First-principles data

- Ba4LuPt3O12 (C2/m): r2SCAN calculated band gap 0.00 eV
- Sr2Ca2CuCo3O12 (Pm): r2SCAN+U magnetisation 0.41 T, spin polarisation at Fermi level 18 %
- Cu₈In₃Sn (R3m): r2SCAN mean Bader charge (Cu) -0.18 e, mean Bader charge (In) 0.42 e, mean Bader charge (Sn) 0.22 e
- KNaPrNbO₅ (P4/nmm): r2SCAN hole mass (in the ab plane) 1.3 m_e
- Mg₈Sn₃Si (Pm3̄m): r2SCAN + SOC valence split off energy 0.39 eV, valence spin splitting 0.00 meV, valence spin splitting coefficient α 0.00 eV Å, conduction spin splitting 0.00 meV, conduction spin splitting coefficient α 0.00 eV Å
- Zr3Co2Pd (P4/mmm): r2SCAN shear modulus 49.9 GPa, Young's modulus 134 GPa, Poisson ratio 0.34, density 8.01 g/cm³, hydrostatic bulk modulus 136 GPa, universal anisotropy index 0.11
- NiIr₂Te₄ (Fd3̄m): r2SCAN formation energy -0.29 eV per atom
- Ta₃V₂Ga₃ (P6₃/mcm): r2SCAN electrons per atom (filled shells, Ga 4p) 2.5, band centre from the Fermi level (filled shells, Ga 4p) -3.06 eV